First-principles data

At the the Boltzmann equation for a metal (r2SCAN, scaled by Ziman's formula, with PBEsol's spin-orbit correction) level, Ta3SiC2 in P63/mmc shows a Ziman resistivity ρe-ph at T = 77 K (r²SCAN plus SOC correction, if any) of 8.76 μΩ·cm. According to the Boltzmann equation for a metal (r2SCAN, scaled by Ziman's formula, with PBEsol's spin-orbit correction), rhombohedral Ag3K2Pt in No. 166 has a Ziman resistivity ρe-ph at T = 77 K (r²SCAN plus SOC correction, if any) of 3.37 μΩ·cm. According to the Boltzmann equation for a metal (r2SCAN, scaled by Ziman's formula, with PBEsol's spin-orbit correction), cubic Ba3BiO in No. 221 has a Ziman resistivity ρe-ph at T = 77 K (r²SCAN plus SOC correction, if any) of 9.42 μΩ·cm. According to the Boltzmann equation for a metal (r2SCAN, scaled by Ziman's formula, with PBEsol's spin-orbit correction), hexagonal Ba2Ge3Pt in No. 191 (spin-orbit: if heavy) has a Ziman resistivity ρe-ph at T = 77 K (r²SCAN plus SOC correction, if any) of 17.72 μΩ·cm.